At the PBEsol level, Cl migration along the N-terminated Ir(111)/TiN(111) coincidence interface (matched at 16:13 surface cells, rotated by 13.9°, TiN strained by 0.8% and 0.8%) (remark: the same calculation in r2SCAN missed its lab check; an idealized interface) shows an E_m of the substitutional Cl–Ir vacancy pair along [1̄01] of 2.78 eV, an E_m of the substitutional Cl–Ir vacancy pair along [12̄1] of 2.78 eV, an E_m^[1̄01] (Cl interstitial/interstitialcy) of 1.82 eV and an E_m^[12̄1] (Cl interstitial/interstitialcy) of 1.82 eV.